r2SCAN run on Au4Al3 (space group R-3m) finished: atomic volume = 17 Å³/atom